Simulation summary

Calculations on gaseous RhCp(C2Me2)(CO) (C2Me2: 2-butyne) with PBE0-D3(BJ) yield a total dipole moment of 2.15 D, a highest occupied molecular orbital eigenvalue, ε_HOMO of -5.71 eV, a calculated HOMO-LUMO energy gap of 5.17 eV, a ZPE of 469.8 kJ/mol, a standard molar entropy at 298 K of 482 J/(mol K) and a harmonic vibrational frequency of the most intense IR band of 2083 cm-1. Calculations on the gas-phase dissociative electron attachment e⁻ + GeH3(iBu) → GeH2(iBu) + H⁻ with PBE0-D3(BJ)//ωB97X-D3(BJ) (remark: not checked against measurements) yield a thermochemical threshold E_th(0 K) of 2.85 eV. With RPBE, we obtain for a single Mo adatom on the Cu(100) surface whose outermost layer is one-quarter Zn (remark: not checked against measurements; the added element's arrangement is assumed) an E_a for hopping along the fast-diffusion direction of 0.495 eV and a surface exchange barrier of 0.528 eV. With PBE0-D3(BJ) on r2SCAN+rVV10 geometries, we obtain for the reaction Si-O + H2O → Si-OH + H-O of one molecule with one Si-O bond in OSG network (SiCOH) of composition Si27C18O45H54 with 1.5 silicon atoms per CH3 group (at one 1.62 Å bond picked as typical, with the attacked Si bonded to 3 O and 1 C, and the leaving O to 2 Si at an angle of 150° to the bond) (remark: barely checked against measurements; the glass is a bond-switching model; probably about 0.2 eV too low, to judge by coupled cluster on molecules) an energy of the activated complex relative to the free gas and the bare glass of 1.58 eV and an energy barrier relative to the most stable pre-reaction complex at the bond of 1.81 eV. With HSE06 on r2SCAN geometries, we obtain for a Zn atom (bonded to 4 O; 2.61 Å from the defect) at an O vacancy (charge 0; the missing O was bonded to 1 In, 1 Ga and 1 Zn; nearest metals Zn at 1.6 Å, Ga at 1.8 Å, In at 2.5 Å, Zn at 2.6 Å and In at 3.1 Å) in low-density amorphous structure of InGaZnO4 at 5.24 grams per cubic centimetre (remark: such values missed their lab check; a learned potential made the glass) a nuclear quadrupole coupling constant C_Q of ⁶⁷Zn of 9.2 MHz. With HSE06 on r2SCAN geometries, we obtain for an In atom (neighbours O at 2.07, 2.13, 2.14, 2.16 and 2.18 Å; nearest metal Ga at 3.06 Å; 4.21 Å from the defect) at an O vacancy (charge +1; the missing O was bonded to 1 Ga and 3 Zn; nearest metals Zn at 1.8 Å, Zn at 2.1 Å, Zn at 2.3 Å, Ga at 2.7 Å and Zn at 2.9 Å) in amorphous multicomponent oxide with In, Ga and Zn cations in a mole ratio of 1:3:6 (remark: a learned potential made the glass; this form is never the stable one in HSE06) a N_s↑ − N_s↓ in the atom's PAW sphere of 0.001 electrons, a n_p↑ − n_p↓ within the atomic PAW sphere of 0.000 electrons and a d-orbital spin population in the atom's PAW sphere of 0.000 electrons. With DFT-HSE06, we obtain for a substitutional Pb impurity at the Ga site (PbGa) in hexagonal GaN (remark: this charge state isn't settled) a nearest-neighbor Pb-N distance (charge state +1) of 2.10 angstrom, a lead displacement from the lattice site in the +1 charge state of 0.01 angstrom, a nearest-neighbor Pb-N distance (charge state -1) of 2.25 angstrom and a lead displacement from the lattice site in the -1 charge state of 0.18 angstrom. Calculations on monoclinic (P21/c) HfO2 with Sn on 6.25% of the cation sites and uncompensated vacancies on 1.56% of the O sites (stress-free, one quasi-random Hf30Sn2O63 cell) with DFT (LDA) (remark: not checked against measurements) yield a shortest cell edge in the pseudocubic setting of 5.038 angstrom, a middle pseudocubic lattice parameter of 5.145 angstrom and a long-axis lattice parameter of the pseudocubic cell of 5.218 angstrom. Calculations on the Σ29 (520)[001] symmetric tilt grain boundary in bcc Mo with DFT-PBEsol (remark: not checked against measurements) yield a work of separation, W_sep of 4.84 J/m². With ωB97M-V//r2SCAN+rVV10, we obtain for the reaction Al* + F* + Sn(acac)2(g) → Al(acac)* + SnF(acac)(g) at a top Al atom (originally bonded to 2 O and 2 F) on a-Al2O3 with an areal fluorine density of 7.2×10¹⁴ cm⁻² (1.11 nm² cell) (remark: not checked against measurements; one patch of a glass that a learned potential made; the surface is metastable, as it has a lower form) a reaction energy of the ligand uptake step of -0.99 eV. Calculations on an O atom (bonded to 2 In, 1 Ga and 1 Zn at 1.84 to 2.41 Å) in amorphous In-Ga-Zn oxide (In:Ga:Zn = 3:1:2) (defect-free, quenched sample 4) with HSE06 on r2SCAN geometries (remark: such values missed their lab check; a learned potential made the glass) yield an oxygen-17 quadrupolar coupling C_Q of 2.12 MHz. Calculations on a single Co adatom on bare MgO(100) with transition-state theory on HSE06//r2SCAN+rVV10 (remark: the same calculation in r2SCAN+rVV10 missed its lab check on barriers; the prefactor is assumed, and may be tenfold off) yield an adatom hop rate per path along the easy diffusion direction at 25 °C of 190 s⁻¹, an adatom hop rate per path along the easy diffusion direction at 100 °C of 31000 s⁻¹, an adatom hop rate per path along the easy diffusion direction at 250 °C of 1.1e+07 s⁻¹ and an adatom hop rate per path along the easy diffusion direction at 400 °C of 3.1e+08 s⁻¹.